DFT results

α-cristobalite SiO₂(101) with a surface OCH₃ density of 4.9 nm⁻², N atom (in C2H6N; bonded to 2 C, and to C of the surface) of reacted SiMe3(NMe2) (split into C3H9Si (on O) and C3H9N (with CH3 from the slab, with no bond to the surface)), coverage 0.61 per nm²
functional: r2SCAN+rVV10
remark: other products may be lower
bond length N-C: 1.45 Å
bond length N-C (to the surface): 1.45 Å
height above the adsorbate-free surface's top heavy atom: 2.1 Å

hydroxylated monoclinic HfO2(-111), with 2.3 terminal OH and 2.3 bridging OH per nm², band of the umbrella of CH3 bonded to C (2 modes per cell) at the reacting site after the step O-H* + GaEt3 → O-GaEt2* + C2H6, 1.3 nm² cell
functional: GGA-PBEsol
remark: not checked against measurements; the product may have lower forms
infrared intensity (per cell, field normal to the surface): 0.4 km/mol